1. trigonal CsAu3S2 (space group P-3m1, No. 164): MS1 energy of formation -0.51 eV/atom
2. tetragonal Ir2CdAl (space group P4/mmm, No. 123): DFT (r2SCAN) volume 15.0 Å³/atom
3. rhombohedral TaW3Mo3Al (space group R3, No. 146), on the lattice of TaNb3Mo3Al: DFT-PBEsol density of states within about 0.2 eV of the Fermi level 0.805 states/eV per atom
4. Cu3Al (space group P63/mmc): hybrid DFT (HSE06) calculated band gap 0.00 eV
5. orthorhombic SrScAgSe3 (space group Cmcm, No. 63): r²SCANh volume 24.1 Å³/atom
6. hexagonal YSeH (space group P63/mmc, No. 194): DFT (LDA) volume 15.7 Å³/atom
7. orthorhombic ScHf4Ti (space group Amm2, No. 38), +1.2% biaxial strain in the (100) plane: DFT-PBEsol lowest optical phonon at the zone centre (negative if imaginary) 89.01 cm⁻¹
8. MnCo2Al (space group Fm-3m), +1.6% biaxial strain in the (001) plane: DFT-PBEsol (remark: without LO-TO splitting) top optical phonon 357 cm-1